Simulation summary

When one Mo atom on substrate-free monolayer 1H-WSe2 with one vacant W site is calculated with HSE06+rVV10 on r2SCAN+rVV10 geometries (remark: not checked against measurements; a trap on the path costs more to leave; from below, a trap on the path costs more to leave; leaving the opening costs more; this method shows no barrier at that structure), the activation energy for passing through the sheet from above, starting from the landing site is -0.04 eV and the through-sheet diffusion barrier from below, starting at the landing site is -0.03 eV.
When the etch step *MoF + *F → MoF2(g) (the Mo is an adatom, and takes F from the terrace) on Mo(110) with 3.6 F/nm² on the terrace (1.12 nm^2 surface supercell) is calculated with RPBE//r2SCAN+rVV10 (remark: not checked against measurements), the ΔE_rxn before desorption of the products is 0.30 eV and the ΔE_rxn with the product adsorbed in its lowest-energy form found is -0.14 eV.
When the band of the O-H stretch of OH bonded to Si (one mode per cell) at the reacting site after the step O-H* + O-MoCl4* → (O)2MoCl3* + HCl (earlier: MoCl5 binds at O-H and loses Cl as HCl) on amorphous SiO2 surface model (OH coverage = 4.1 nm⁻²) (supercell cross-section 1.5 nm²) is calculated with r2SCAN+rVV10 (remark: not checked against measurements; one small patch, and a learned potential made the glass; the product may have lower forms), the IR intensity per cell from the dynamic dipole normal to the surface is 34 km/mol.
When the reaction Si-N + NH3 → Si-NH2 + H-N of one molecule with one Si-N bond in non-crystalline Si4O5N2 (typical-bond average, N = 3) is calculated with PBE0-D3(BJ) on r2SCAN+rVV10 geometries (remark: the same calculation in r2SCAN+rVV10 missed its lab check on reaction energies; a learned potential made the glass; at some sites the attacked bond doesn't fully break), the reaction energy ΔE referenced to the isolated molecule and the bare glass, negative if favorable is 1.71 eV.
We ran ωB97M-V without VV10//ωB97X-D3(BJ) on gaseous MoMeF2 (name: difluoro(methyl)molybdenum) (remark: not checked against measurements) and found that its mean electronic polarisability at zero frequency is 7.93 Å3.
When missing O atom near the interface of amorphous Al2O3 with amorphous InGaZnO4 (in the amorphous InGaZnO4, 6.6 Å away from interface 2) is calculated with HISS (remark: one site in one model; a metastable level in HSE06; the glass itself may hold the carrier; includes a wider rearrangement of the stack; a lower structure may be missing; the same calculation in HSE06 missed its lab check), the E(+2/+1) − E_V, with E_V of amorphous InGaZnO4 is 3.18 eV.
When a phosphorus-on-oxygen substitution in monoclinic HfO2 (P21/c, #14) (3-coordinate O site, mean O–Hf bond length 2.08 Å, spin-only moments 0 μB (charge +1) and 1 μB (charge 0)) is calculated with r2SCAN (remark: it has rearranged away from the named sites; a lower electronic state was found; one charge is never the lowest (negative U); the host also self-traps holes; such energies were too low in their lab check), the E_em^vert (h⁺ capture, initial q = 0) is 0.86 eV and the E_opt (vertical), hole photoionization to the valence band from charge +1 is 4.55 eV.
We ran PBEsol on HSE06 geometries on a complex of a nitrogen monovacancy and a boron monovacancy in cubic BN (F-43m, #216) (charge +1, spin 1/2, about Cs symmetry, nucleus: B with 4 N at 1.47 to 1.60 Å, 3.06 Å from the atom with the most spin, mean of 2 alike) and found that its isotropic ¹¹B hyperfine coupling constant is -3.80 MHz, its A_dip(¹¹B) (A∥ = A_iso + 2A_dip) is 0.78 MHz, its ¹¹B quadrupolar coupling constant C_Q is -1.25 MHz and its spin density integrated over the atom's Voronoi cell is -0.001 electrons.
We ran ωB97M-V//ωB97X-D3(BJ) on the gas-phase reaction Ru(chd)(CO)2 + Si(OH)(CH3)(OSiH3)2 → RuH(OSi(CH3)(OSiH3)2)(chd)(CO)2 (second reactant: a molecular model of a silanol beside a methyl; surface modeled: a low-k organosilicate; chd: 1,3-cyclohexadiene) (remark: not checked against measurements; part of the path wasn't followed, so the barrier may be higher) and found that its activation enthalpy at 298 K relative to the separated reactants on the singlet surface is 57.0 kJ mol⁻¹.
When the ligand transfer F* + SiHCl(CH3)2 → Cl* + SiHF(CH3)2, which hands Cl to a top Ga atom (originally bonded to 3 F and 2 O) on (010) surface of fluorinated β-Ga2O3, 11.6 F atoms/nm² (1.37 nm^2 surface supercell) is calculated with HSE06-D3(BJ)//r2SCAN+rVV10 (remark: r2SCAN+rVV10 missed its lab check on barriers; the surface is metastable, as it has a lower form), the forward activation barrier starting from the adsorbed reactant is 0.64 eV, the E_TS relative to the separated reactants is -0.42 eV and the E_a,rev (from the adsorbed products) is 0.09 eV.
When decomposition of adsorbed CC(O)O to adsorbed CO2 and adsorbed atomic carbon on the Rh(211) surface is calculated with rev-vdW-DF2 (remark: this method missed its lab check), the activation barrier relative to the adsorbed reactant is 0.88 eV.
When an S vacancy near the interface of an amorphous Al2O3 layer on a MoS2 monolayer (1.5 Å into the monolayer MoS2 from interface 1, total charge 0, reaction: the S vacancy + H2 → 2 H on its cations) is calculated with RPBE + transition-state theory with a kT/h prefactor (remark: one path at one site in one model; not checked against measurements), the log10 of the zero-point-energy-corrected forward reaction frequency in Hz (s⁻¹) at 125 °C is 4.1, the log10 of the zero-point-energy-corrected forward reaction frequency in Hz (s⁻¹) at 400 °C is 8.0, the log10 k_r (s⁻¹, ZPE-corrected, T = 125 °C) is 2.0 and the log10 k_r (s⁻¹, ZPE-corrected, T = 400 °C) is 6.7.